SrCaPd4Sn2 in P-6m2, Ba_Ca defect, sublattice concentration 1/4
functional: PET-OMAD-S (machine-learned potential)
substitutional energy: 0.66 eV

K2ScRuO6 in Fm-3m, Lu_Sc defect, sublattice concentration 1/4
functional: HSE
remark: doubtful: it includes the strain energy of another functional's geometry
substitutional energy: 0.24 eV

MoAl4 in Cm, Pt_Al defect (site 4 of 7), sublattice concentration 1/24
functional: AM05
remark: doubtful: it includes the strain energy of another functional's geometry
substitutional energy: -0.89 eV

beta-Ga2O3, Ca_Ga defect (4-fold site), sublattice concentration 1/12
functional: r²SCAN
substitutional energy: 1.25 eV

CaMnIn4Se8 in R3m, As_Se defect (next to 4 In), sublattice concentration 1/16
functional: MACE-MPA-0 (machine-learned potential)
substitutional energy: 1.01 eV

tellurantimony (Sb2Te3), Cr_Sb defect, sublattice concentration 1/14
functional: rVV10
substitutional energy: 0.29 eV

laitakarite (Bi4Se3) in R-3m, substitutional vanadium impurity at the Bi site (3-fold site), sublattice concentration 1/16
functional: r²SCAN
remark: doubtful: it includes the strain energy of another functional's geometry
substitutional energy: 1.65 eV

beta-Ca3N2, Bi_Ca defect, sublattice concentration 1/18
functional: r²SCAN
substitutional energy: 2.75 eV

stannite Ag2CdGeSe4 in I-42m, Hg substituting for Ag, 1 in 8
functional: HSE
remark: doubtful: it includes the strain energy of another functional's geometry
substitutional energy: 0.92 eV

In3GaAs4 in Pm, P_As defect (site 4 of 4), sublattice concentration 1/16
functional: MACE-MPA-0 (machine-learned potential)
substitutional energy: -0.03 eV

Pd3NiSi4 in Pm, Zn substituting for Si (site 2 of 4), 1 in 16
functional: GGA-PBEsol
substitutional energy: 0.10 eV

NbVO5 in Pnma, Ir substituting for Nb, 1 in 4
functional: r²SCAN
substitutional energy: 8.28 eV

ScTiNi in Pnma, Zr_Sc defect, sublattice concentration 1/8
functional: HSE
substitutional energy: 0.23 eV

Rh4SiP in R-3m, As_P defect, sublattice concentration 1/4
functional: r²SCAN
substitutional energy: 1.08 eV

Ba5Bi2OSe in P4/mmm, Br_Se defect, sublattice concentration 1/4
functional: r²SCAN
remark: doubtful
substitutional energy: 0.44 eV

TaNb3As2P2 in C2, Pb_As defect (site 2 of 2), sublattice concentration 1/8
functional: HSE
remark: doubtful: it includes the strain energy of another functional's geometry
substitutional energy: 3.79 eV